Simulation summary

We ran DFT (PBEsol) on In3Ga2P4Sb [Cm] (+1.5% shear, axes [100] and [010]) and found that its strain-induced change in total energy is 0.476 meV atom⁻¹ and its tangential stress is 0.410 GPa.
When Ga3NPSb [P3m1] (external pressure of 6 GPa) is calculated with r2SCAN meta-GGA, the lattice constant a is 3.691 Å, the c lattice constant is 9.405 Å, the density is 5.624 g cm⁻³, the average nearest-neighbor distance is 2.177 Å, the shortest center-to-vertex distance in the Ga coordination polyhedron is 1.931 Å and the first-shell Ga bond distance (max.) is 2.494 Å.
We ran WC on HfAs [P4/nmm] and found that its electronic density of states near the Fermi level (within about 0.2 eV) is 0.446 states/eV per atom and its mean Fermi speed is 6.296 10⁵ m/s.
We ran r2SCAN meta-GGA on BaSrAl4O8 [P1] and found that its bulk modulus is 85 GPa.
We ran HSE06 hybrid DFT on CaRu3SnGe [P-6m2] (remark: doubtful) and found that its formation energy from the elements is -0.2 eV/atom.
When TaSi5C6 [P3m1] is calculated with r2SCAN meta-GGA, the lowest ω_opt(Γ) (< 0 if imaginary) is 41.19 cm^-1.
When Mg3Cu2In [P4/mmm] (+1.5% biaxial strain in the (001) plane, other dimensions held) is calculated with PET-MAD-S 1.6 (machine-learned potential), the strain-induced change in total energy is 3.203 meV atom⁻¹ and the avg. in-plane stress (+ = tension) is 1.886 GPa.
We ran HSE03 on BaMgAg2 [R-3m] and found that its Debye temperature Θ_D from the average sound velocity is 182.0 K.